First-principles data

With DFT (PBE), we obtain for monoclinic Mg3N4Sr3 in P2/m a mean first-shell distance at the Sr site of 2.790 Å.